Simulation summary

With HSE06 on r2SCAN geometries, we obtain for an O atom (bonded to 1 In, 1 Ga and 1 Zn; 3.13 Å from the defect) at an O vacancy (charge 0; the missing O was bonded to 1 In, 1 Ga and 2 Zn; nearest metals Ga at 1.6 Å, Zn at 1.7 Å, In at 2.1 Å, Zn at 2.6 Å and Ga at 3.3 Å) in amorphous multicomponent oxide with In, Ga and Zn cations in a mole ratio of 1:1:4 (remark: such values missed their lab check; a learned potential made the glass) a C_Q(¹⁷O) of 4.07 MHz.
Calculations on an O atom (bonded to 2 Ga and 1 Zn; 2.72 Å from the defect) at interstitial H (charge +1; as a hydroxyl; nearest metals Zn at 2.4 Å, Ga at 2.4 Å, In at 2.6 Å, In at 2.6 Å and In at 2.7 Å) in amorphous In-Ga-Zn oxide (In:Ga:Zn = 1:2:1) with r2SCAN (remark: such values missed their lab check; a learned potential made the glass) yield a C_Q(¹⁷O) of 4.58 MHz and an EFG asymmetry parameter η of 0.80.
With r2SCAN, we obtain for an O atom (bonded to 1 In and 2 Ga at 1.85 to 2.11 Å) in amorphous In-Ga-Zn oxide (In:Ga:Zn = 1:4:1) (defect-free, quenched sample 3) (remark: such values missed their lab check; a learned potential made the glass) a C_Q(¹⁷O) of 5.48 MHz and an EFG asymmetry parameter η of 0.25.
Calculations on an O atom (bonded to 5 Zn; 2.71 Å from the defect) at an O vacancy (charge 0; the missing O was bonded to 2 In and 2 Zn; nearest metals In at 1.5 Å, Zn at 2.0 Å, In at 2.5 Å, Zn at 2.5 Å and Zn at 3.3 Å) in amorphous indium-zinc oxide (1:5 In:Zn) with LAK on r2SCAN geometries (remark: such values missed their lab check; a learned potential made the glass; includes a lasting rearrangement of the glass) yield a C_Q(¹⁷O) of -2.02 MHz.
With r2SCAN, we obtain for an O atom (bonded to 1 In and 2 Ga; 3.55 Å from the defect) at interstitial H (charge +1; as a hydroxyl; nearest metals Ga at 2.2 Å, Ga at 2.4 Å, Zn at 2.5 Å, In at 3.0 Å and In at 3.0 Å) in amorphous multicomponent oxide with In, Ga and Zn cations in a mole ratio of 3:2:1 (remark: such values missed their lab check; a learned potential made the glass) a C_Q(¹⁷O) of 5.89 MHz and an EFG asymmetry parameter η of 0.21.
With HSE06 on r2SCAN geometries, we obtain for an O atom (bonded to 1 In, 2 Ga and 1 Zn; 3.37 Å from the defect) at an O vacancy with one H 3.6 Å away (charge -1; as H on metal; the missing O was bonded to 2 In and 1 Zn; the metals nearest to the vacant site are Zn at 1.4 Å, Ga at 1.5 Å, In at 2.4 Å, Zn at 2.9 Å and Zn at 3.5 Å) in amorphous InGaZnO4 (cooled at 3 K/ps) (remark: such values missed their lab check; a learned potential made the glass; metals trap two of the electrons, and in HSE06 such forms are almost never as stable as charge +1) a C_Q(¹⁷O) of -2.28 MHz.
Calculations on an O atom (bonded to 1 Ga and 3 Zn; 2.97 Å from the defect) at an O vacancy (charge +2; the missing O was bonded to 1 In, 2 Ga and 1 Zn; nearest metals In at 1.9 Å, Ga at 2.2 Å, Zn at 2.2 Å, Ga at 2.3 Å and Zn at 2.9 Å) in amorphous multicomponent oxide with In, Ga and Zn cations in a mole ratio of 2:1:1 with HSE06 on r2SCAN geometries (remark: such values missed their lab check; a learned potential made the glass) yield a C_Q(¹⁷O) of -2.03 MHz.
Calculations on an O atom (bonded to 4 Zn; 3.14 Å from the defect) at interstitial H (charge -1; as a hydroxyl; nearest metals In at 2.7 Å, Zn at 2.7 Å, Ga at 2.8 Å, Zn at 2.8 Å and Zn at 3.3 Å) in amorphous multicomponent oxide with In, Ga and Zn cations in a mole ratio of 5:1:6 with LAK on r2SCAN geometries (remark: such values missed their lab check; a learned potential made the glass; it may ionize in a larger cell; metals trap two of the electrons, and in HSE06 such forms are almost never as stable as charge +1) yield a C_Q(¹⁷O) of 2.90 MHz.
Calculations on an O atom (bonded to 4 In; 3.74 Å from the defect) at an O vacancy (charge +2; the missing O was bonded to 2 In and 1 Ga; nearest metals Ga at 1.9 Å, In at 2.5 Å, In at 2.8 Å, In at 3.2 Å and In at 3.6 Å) in amorphous indium-gallium oxide (2:1 In:Ga) with LAK on r2SCAN geometries (remark: such values missed their lab check; a learned potential made the glass; includes a lasting rearrangement of the glass) yield a C_Q(¹⁷O) of -2.15 MHz.
With LAK on r2SCAN geometries, we obtain for an O atom (bonded to 3 In and 1 Ga; to 2 In and 1 Ga without the defect; 1.89 Å from the defect) at an O vacancy holding one H (charge -1; as H on metal; the missing O was bonded to 2 In and 1 Ga; nearest metals In at 2.0 Å, Ga at 2.2 Å, In at 2.3 Å, In at 3.4 Å and Ga at 3.6 Å) in amorphous multicomponent oxide with In, Ga and Zn cations in a mole ratio of 3:1:1 (remark: such values missed their lab check; a learned potential made the glass; metals trap two of the electrons, and in HSE06 such forms are almost never as stable as charge +1) a C_Q(¹⁷O) of -3.01 MHz.
With HSE06 on r2SCAN geometries, we obtain for an O atom (bonded to 4 In at 2.11 to 2.24 Å) (the higher in coupling of 2 such) in amorphous indium-zinc oxide (2:1 In:Zn) (non-defective cell, melt-quench realization 7) (remark: such values missed their lab check; a learned potential made the glass) a C_Q(¹⁷O) of 3.62 MHz.
Calculations on an O atom (bonded to 1 In and 3 Zn; 3.44 Å from the defect) at interstitial H (charge -1; as H on metal; nearest metals Zn at 1.7 Å, Zn at 1.7 Å, Ga at 2.9 Å, Zn at 3.1 Å and Ga at 3.4 Å) in amorphous multicomponent oxide with In, Ga and Zn cations in a mole ratio of 1:3:6 with HSE06 on r2SCAN geometries (remark: such values missed their lab check; a learned potential made the glass; usually not the lowest form at this charge; the sign means little, as η is near 1) yield a C_Q(¹⁷O) of -1.66 MHz.
With r2SCAN, we obtain for an O atom (bonded to 1 In and 3 Zn at 1.93 to 2.25 Å) in amorphous indium-zinc oxide (1:3 In:Zn) (non-defective cell, melt-quench realization 7) (remark: such values missed their lab check; a learned potential made the glass) a C_Q(¹⁷O) of -0.67 MHz and an EFG asymmetry parameter η of 0.85.
With r2SCAN, we obtain for an O atom (bonded to 3 In and 1 Zn at 2.03 to 2.22 Å) in amorphous multicomponent oxide with In, Ga and Zn cations in a mole ratio of 5:1:3 (non-defective cell, melt-quench realization 6) (remark: such values missed their lab check; a learned potential made the glass) a C_Q(¹⁷O) of -1.33 MHz and an EFG asymmetry parameter η of 0.64.
With LAK on r2SCAN geometries, we obtain for an O atom (bonded to 3 In and 1 Ga; 3.97 Å from the defect) at interstitial H (charge +1; as a hydroxyl; nearest metals In at 2.5 Å, Ga at 2.7 Å, In at 2.7 Å, In at 2.8 Å and Ga at 2.9 Å) in amorphous indium-gallium oxide (1:1 In:Ga) (remark: such values missed their lab check; a learned potential made the glass) a C_Q(¹⁷O) of -2.45 MHz.
With r2SCAN, we obtain for an O atom (bonded to 3 Ga; 3.04 Å from the defect) at an O vacancy holding two H (charge +2; as one H on metal and a hydroxyl; the missing O was bonded to 2 Ga and 1 Zn; nearest metals Ga at 1.7 Å, Zn at 2.0 Å, Ga at 2.5 Å, Zn at 2.9 Å and Ga at 3.1 Å) in amorphous gallium-zinc oxide (2:1 Ga:Zn) (remark: such values missed their lab check; a learned potential made the glass; includes a lasting rearrangement of the glass) a C_Q(¹⁷O) of 5.75 MHz and an EFG asymmetry parameter η of 0.38.
Calculations on an O atom (bonded to 2 In and 1 Ga at 1.80 to 2.14 Å) in amorphous indium-gallium oxide (1:5 In:Ga) (non-defective cell, melt-quench realization 5) with r2SCAN (remark: such values missed their lab check; a learned potential made the glass) yield a C_Q(¹⁷O) of 5.22 MHz and an EFG asymmetry parameter η of 0.54.
Calculations on an O atom (bonded to 4 Zn at 1.96 to 2.09 Å) in amorphous gallium-zinc oxide (1:5 Ga:Zn) (non-defective cell, melt-quench realization 7) with r2SCAN (remark: such values missed their lab check; a learned potential made the glass) yield a C_Q(¹⁷O) of -1.61 MHz and an EFG asymmetry parameter η of 0.86.
With LAK on r2SCAN geometries, we obtain for an O atom (bonded to 3 In and 1 Ga; to 2 In and 1 Ga without the defect; 3.74 Å from the defect) at an O vacancy holding one H (charge -1; as H on metal; the missing O was bonded to 2 In and 1 Ga; nearest metals In at 1.8 Å, In at 1.8 Å, Ga at 2.1 Å, In at 3.1 Å and Ga at 3.2 Å) in amorphous multicomponent oxide with In, Ga and Zn cations in a mole ratio of 4:2:3 (remark: such values missed their lab check; a learned potential made the glass; it may ionize in a larger cell; metals trap two of the electrons, and in HSE06 such forms are almost never as stable as charge +1) a C_Q(¹⁷O) of 3.83 MHz.
Calculations on an O atom (bonded to 1 Ga and 2 Zn; 2.67 Å from the defect) at an O vacancy holding one H (charge -1; as H on metal; the missing O was bonded to 1 Ga and 2 Zn; nearest metals Zn at 1.4 Å, Ga at 1.6 Å, Zn at 2.3 Å, Zn at 3.2 Å and Zn at 3.3 Å) in amorphous Ga-Zn oxide (Ga:Zn = 1:2) with r2SCAN (remark: such values missed their lab check; a learned potential made the glass; metals trap two of the electrons, and in HSE06 such forms are almost never as stable as charge +1) yield a C_Q(¹⁷O) of 4.85 MHz and an EFG asymmetry parameter η of 0.75.
Calculations on an O atom (bonded to 3 In and 1 Ga; 2.78 Å from the defect) at an O vacancy (charge 0; the missing O was bonded to 2 In, 1 Ga and 1 Zn; nearest metals In at 2.3 Å, In at 2.4 Å, Zn at 2.5 Å, Ga at 3.0 Å and Zn at 3.2 Å) in amorphous multicomponent oxide with In, Ga and Zn cations in a mole ratio of 2:1:3 with LAK on r2SCAN geometries (remark: such values missed their lab check; a learned potential made the glass) yield a C_Q(¹⁷O) of 3.68 MHz.
Calculations on an O atom (bonded to 2 In and 2 Zn; 3.00 Å from the defect) at interstitial H (charge -1; as H on metal; nearest metals Zn at 1.6 Å, Zn at 1.6 Å, In at 2.9 Å, In at 2.9 Å and In at 3.2 Å) in amorphous indium-zinc oxide (1:1 In:Zn) with HSE06 on r2SCAN geometries (remark: such values missed their lab check; a learned potential made the glass; usually not the lowest form at this charge; includes a lasting rearrangement of the glass) yield a C_Q(¹⁷O) of 2.81 MHz.
With r2SCAN, we obtain for an O atom (bonded to 3 In and 1 Zn at 2.01 to 2.20 Å) in amorphous In-Ga-Zn oxide (In:Ga:Zn = 10:1:1) (defect-free, quenched sample 6) (remark: such values missed their lab check; a learned potential made the glass) a C_Q(¹⁷O) of 4.91 MHz and an EFG asymmetry parameter η of 0.14.
Calculations on an O atom (bonded to 1 In and 2 Ga at 1.82 to 2.14 Å) in amorphous indium-gallium oxide (1:2 In:Ga) (non-defective cell, melt-quench realization 7) with HSE06 on r2SCAN geometries (remark: such values missed their lab check; a learned potential made the glass) yield a C_Q(¹⁷O) of 4.45 MHz.
Calculations on an O atom (bonded to 4 Zn; 3.27 Å from the defect) at interstitial H (charge -1; as a hydroxyl; nearest metals Zn at 2.4 Å, Zn at 2.5 Å, Zn at 2.5 Å, Zn at 2.5 Å and In at 3.1 Å) in amorphous In-Zn oxide (In:Zn = 1:2) with LAK on r2SCAN geometries (remark: such values missed their lab check; a learned potential made the glass; it may ionize in a larger cell; metals trap two of the electrons, and in HSE06 such forms are almost never as stable as charge +1; includes a lasting rearrangement of the glass) yield a C_Q(¹⁷O) of -2.05 MHz.
With r2SCAN, we obtain for an O atom (bonded to 2 Ga and 1 Zn; 2.60 Å from the defect) at interstitial H (charge -1; as H on metal; nearest metals Ga at 1.6 Å, Ga at 2.3 Å, Ga at 2.5 Å, Ga at 2.7 Å and Ga at 3.0 Å) in amorphous multicomponent oxide with In, Ga and Zn cations in a mole ratio of 2:3:1 (remark: such values missed their lab check; a learned potential made the glass; usually not the lowest form at this charge) a C_Q(¹⁷O) of 4.65 MHz and an EFG asymmetry parameter η of 0.67.
Calculations on an O atom (bonded to 3 Ga at 1.80 to 2.05 Å) in amorphous gallium-zinc oxide (5:1 Ga:Zn) (non-defective cell, melt-quench realization 3) with r2SCAN (remark: such values missed their lab check; a learned potential made the glass) yield a C_Q(¹⁷O) of 4.63 MHz and an EFG asymmetry parameter η of 0.49.
Calculations on an O atom (bonded to 1 In and 2 Ga; 3.79 Å from the defect) at an O vacancy (charge +2; the missing O was bonded to 2 Ga and 1 Zn; nearest metals Ga at 1.9 Å, Zn at 2.6 Å, Ga at 2.6 Å, Ga at 3.3 Å and Zn at 3.4 Å) in amorphous multicomponent oxide with In, Ga and Zn cations in a mole ratio of 1:3:2 with LAK on r2SCAN geometries (remark: such values missed their lab check; a learned potential made the glass) yield a C_Q(¹⁷O) of 4.18 MHz.
With HSE06 on r2SCAN geometries, we obtain for an O atom (bonded to 1 In, 1 Ga and 1 Zn; 3.69 Å from the defect) at interstitial H (charge +1; as a hydroxyl; nearest metals Zn at 2.4 Å, Zn at 2.6 Å, Zn at 2.8 Å, Ga at 2.9 Å and In at 3.0 Å) in amorphous multicomponent oxide with In, Ga and Zn cations in a mole ratio of 1:1:2 (remark: such values missed their lab check; a learned potential made the glass; includes a lasting rearrangement of the glass) a C_Q(¹⁷O) of 5.63 MHz.
Calculations on an O atom (bonded to 3 Ga; 2.45 Å from the defect) (the lower in coupling of 2 such) at an O vacancy holding two H (charge 0; as two H on metals; the missing O was bonded to 3 Ga; nearest metals Ga at 1.9 Å, Ga at 2.2 Å, Ga at 2.6 Å, Ga at 2.7 Å and Ga at 2.9 Å) in Ga$_{2}$O$_{3}$ in the amorphous phase with r2SCAN (remark: such values missed their lab check; a learned potential made the glass) yield a C_Q(¹⁷O) of 5.07 MHz and an EFG asymmetry parameter η of 0.43.
With LAK on r2SCAN geometries, we obtain for an O atom (bonded to 1 Ga and 2 Zn; to 2 Ga and 2 Zn without the defect; 2.98 Å from the defect) at an O vacancy holding two H (charge +2; as one H on metal and a hydroxyl; the missing O was bonded to 2 Ga and 1 Zn; nearest metals Ga at 1.9 Å, Ga at 1.9 Å, Ga at 3.5 Å, Zn at 3.8 Å and Ga at 3.8 Å) in amorphous gallium-zinc oxide (1:1 Ga:Zn) (remark: such values missed their lab check; a learned potential made the glass; includes a lasting rearrangement of the glass) a C_Q(¹⁷O) of -4.23 MHz.
With LAK on r2SCAN geometries, we obtain for an O atom (bonded to 2 In and 1 Zn; 3.48 Å from the defect) at interstitial H (charge -1; as H on metal; nearest metals In at 1.8 Å, In at 2.3 Å, In at 2.5 Å, In at 3.1 Å and In at 3.1 Å) in amorphous indium-zinc oxide (5:1 In:Zn) (remark: such values missed their lab check; a learned potential made the glass; usually not the lowest form at this charge; includes a lasting rearrangement of the glass) a C_Q(¹⁷O) of 4.08 MHz.